DFT (r2SCAN) predicts that BaLaMgNbO6 (R3) has a mass density of 6.17 g/cm3, a decomposition energy (negative if stable) of 25 meV per atom and an atomisation energy per atom of 6.41 eV per atom.

r2SCAN+U predicts that Bi4FeAl3O12 (R3c) has a rigidity modulus of 60 GPa and an E-modulus of 155 GPa.

r2SCAN+U gives Ni12Rh2O15 (C2/m) a maximum on-site magnetic moment of 1.66 μB, a μ_0M of 0.00 T and a FM stabilisation energy against the most favourable competing order of -83 meV per magnetic atom.

r2SCAN+rVV10 predicts that InAlSb2 (I-42d) has a magnetization M of 0.00 μB per atom.

r2SCAN+rVV10 predicts that Li12HgCd5S12 (P-42m) has a mass density of 3.55 g/cm3, a decomposition energy (negative if stable) of 24 meV per atom and an atomisation energy per atom of 3.29 eV per atom.

r2SCAN+rVV10 predicts that In2Se2S (R3m) has a mass density of 5.26 g/cm3, a decomposition energy (negative if stable) of 2 meV per atom and an atomisation energy per atom of 3.46 eV per atom.

hybrid DFT (HSE06) predicts that HgMo3Te6 (R3m) has a calculated band-gap energy of 1.21 eV.

r2SCAN+U gives CeTiO4 (I4_1/a) a calculated E_g^dir of 1.91 eV.

RPBE predicts that MnCo4Ge6(112) surface (I-42m) has an O adsorption energy (RPBE) of 0.43 eV, a N adsorption energy (RPBE) of 0.24 eV and a ΔE_N* − ΔE_O* (RPBE) of -0.19 eV.

DFT (r2SCAN) predicts that the (10-10) surface of Y2AuAlO5 (P31m) has a surface energy per unit area of 0.93 J m-2.

rev-vdW-DF2 gives Nb7PdSe(001) surface (P4/nmm) an E_vac − E_F of 4.21 eV.

DFT (r2SCAN) gives cation-ordered wurtzite Zn3WN4 a ΔE_f of -0.42 eV per atom.

r2SCAN, from the Fermi surface predicts that TaReIr2 (Pmm2) has a mean plasma frequency of 5.54 eV.

r2SCAN0 predicts that Ca7Mg16BeF48 (Cm) has a ΔE_f of -3.97 eV per atom.

DFT (r2SCAN) gives RuNbO4 (I4_1md) a degree of elongation of the equilibrium particle shape of 1.31, an equilibrium morphology flatness of 1, a fractional area of the dominant set of symmetry-equivalent faces on the Wulff polyhedron of 54 %, an area-weighted mean surface energy from the Wulff construction of 1.26 J m-2, an energy of formation of a 5 nm nanocrystal of -1.996 eV per atom and an equilibrium morphology sphericity of 0.89.

DFT (r2SCAN) predicts that TlZnRhSe3 (R3m) has a rigidity modulus of 29 GPa and an E-modulus of 76 GPa.